DFT results

| formula | space group | theory | remark | result | lab value |
|---|---|---|---|---|---|
| cubic ordered Na2Mo0.5W0.5O4 | F-43m | PBEsol+U | - | one-third of the trace of the high-frequency dielectric tensor 2.897; mean long-wavelength refractive index 1.702; optical anisotropy Δn (ne − no) 0.000 | - |
| monoclinic ordered Cs0.5K0.5Cl | C2/m | DFT (LDA) | - | one-third of the trace of the high-frequency dielectric tensor 2.985; mean long-wavelength refractive index 1.728 | - |
| ScInN2 | Pmmn | DFT (LDA) | - | one-third of the trace of the high-frequency dielectric tensor 9.091 | - |
| monoclinic ordered Sc0.5Ga0.5YN2 | Pm | r²SCAN+D3(BJ) | - | one-third of the trace of the high-frequency dielectric tensor 6.306; mean long-wavelength refractive index 2.511 | - |
| trigonal SiGe5C6 | P31m | DFT (PBEsol) | - | one-third of the trace of the high-frequency dielectric tensor 7.875; mean long-wavelength refractive index 2.806; optical anisotropy Δn (ne − no) 0.058 | - |
| Na2LiAlF6 | Fm-3m | DFT (PBE) | - | one-third of the trace of the high-frequency dielectric tensor 1.938; mean long-wavelength refractive index 1.392; optical anisotropy Δn (ne − no) 0.000 | - |
| cubic ordered Na0.25Li0.75F | Pm-3m | DFT (PBEsol) | - | one-third of the trace of the high-frequency dielectric tensor 2.006; mean long-wavelength refractive index 1.416; optical anisotropy Δn (ne − no) 0.000 | - |
| trigonal MgCd2Zn3S3Se3 | P31m | DFT (PBE) | doubtful | one-third of the trace of the high-frequency dielectric tensor 6.273 | - |
| rutile zinc fluoride | P4_2/mnm | r²SCAN+D4 | - | one-third of the trace of the high-frequency dielectric tensor 2.418; mean long-wavelength refractive index 1.555; optical anisotropy Δn (ne − no) 0.032 | refractive index 1.497 (rutile, single crystal) |
| cubic ordered KI0.25Cl0.75 | Pm-3m | DFT (PBEsol) | - | one-third of the trace of the high-frequency dielectric tensor 2.510; mean long-wavelength refractive index 1.584; optical anisotropy Δn (ne − no) 0.000 | - |
| AlB3N4 | P-43m | DFT (PBE) | - | one-third of the trace of the high-frequency dielectric tensor 4.643 | - |
| cubic ordered Zn0.25Cd0.75Te | P-43m | DFT (LDA) | doubtful | one-third of the trace of the high-frequency dielectric tensor 9.685; mean long-wavelength refractive index 3.112 | - |
| orthorhombic AlBN2 | Pmc2_1 | DFT (PBEsol) | - | one-third of the trace of the high-frequency dielectric tensor 4.843; mean long-wavelength refractive index 2.201 | - |
| trigonal LiSbTe2 | P-3m1 | DFT (PBEsol) | doubtful | one-third of the trace of the high-frequency dielectric tensor 22.86; mean long-wavelength refractive index 4.781 | - |
| Al3InSb4 | P-43m | DFT (PBE) | doubtful | one-third of the trace of the high-frequency dielectric tensor 14.08; mean long-wavelength refractive index 3.752 | - |
| orthorhombic ordered AuBr0.75Cl0.25 | Imm2 | PBE+D3(BJ) | - | one-third of the trace of the high-frequency dielectric tensor 5.633; mean long-wavelength refractive index 2.373 | - |
| Sc4AlInN6 | C2/m | DFT (PBE) | doubtful | one-third of the trace of the high-frequency dielectric tensor 9.233; mean long-wavelength refractive index 3.039 | - |
| orthorhombic ordered Na0.5Li0.5C | Imm2 | DFT (r2SCAN) | - | one-third of the trace of the high-frequency dielectric tensor 2.711; mean long-wavelength refractive index 1.646 | - |
| zinc-blende aluminum phosphide | F-43m | DFT (PBE) | - | one-third of the trace of the high-frequency dielectric tensor 8.143; mean long-wavelength refractive index 2.854; optical anisotropy Δn (ne − no) 0.000 | electronic permittivity 7.5 (sphalerite, derived from refractive index measurements), refractive index 3 (zincblende, 298 K) |
| orthorhombic B3P2N | Cmc2_1 | DFT (PBE) | - | one-third of the trace of the high-frequency dielectric tensor 8.518; mean long-wavelength refractive index 2.918 | - |
| cubic CsRbGeF6 | F-43m | DFT (PBE) | - | one-third of the trace of the high-frequency dielectric tensor 1.977; mean long-wavelength refractive index 1.406; optical anisotropy Δn (ne − no) 0.000 | - |
| monoclinic ordered Hf0.5Ti0.5O2 | P2/c | DFT (PBE) | - | one-third of the trace of the high-frequency dielectric tensor 5.220; mean long-wavelength refractive index 2.285 | Hf0.5Ti0.5O2 (orthorhombic, Pbcn): refractive index 2.08 (film, at 550 nm, as deposited, XPS Hf:Ti 0.48:0.52) |
| Na4BrCl3 | Pm-3m | DFT (PBEsol) | - | one-third of the trace of the high-frequency dielectric tensor 2.656; mean long-wavelength refractive index 1.630; optical anisotropy Δn (ne − no) 0.000 | - |
| cubic CsRbPdCl6 | F-43m | DFT (PBEsol) | - | one-third of the trace of the high-frequency dielectric tensor 3.621; mean long-wavelength refractive index 1.903; optical anisotropy Δn (ne − no) 0.000 | - |
| tetragonal Na4MgTe2BrCl | I4mm | DFT (LDA) | - | one-third of the trace of the high-frequency dielectric tensor 4.859 | - |
| Cs2TiF6 | P-3m1 | DFT (PBEsol) | - | one-third of the trace of the high-frequency dielectric tensor 2.495 | - |
| rhombohedral CaCdC2O6 | R-3 | DFT (PBEsol) | - | one-third of the trace of the high-frequency dielectric tensor 3.080; mean long-wavelength refractive index 1.755; optical anisotropy Δn (ne − no) -0.230 | - |
| BaSrZr2O6 | I4mm | DFT (PBE) | - | one-third of the trace of the high-frequency dielectric tensor 4.700; mean long-wavelength refractive index 2.168; optical anisotropy Δn (ne − no) -0.005 | - |
| Al2InGaO6 | R3 | DFT (PBEsol) | - | one-third of the trace of the high-frequency dielectric tensor 3.994; mean long-wavelength refractive index 1.998; optical anisotropy Δn (ne − no) -0.047 | - |
| NaYZnN2 | I4mm | DFT (PBE) | doubtful | one-third of the trace of the high-frequency dielectric tensor 7.269 | - |
| rhombohedral CaAlBSnO6 | R3 | DFT (PBEsol) | - | one-third of the trace of the high-frequency dielectric tensor 3.438; mean long-wavelength refractive index 1.854; optical anisotropy Δn (ne − no) -0.150 | - |
| triclinic Na3Y3Se2S4 | P-1 | DFT (r2SCAN) | - | one-third of the trace of the high-frequency dielectric tensor 4.945; mean long-wavelength refractive index 2.224 | - |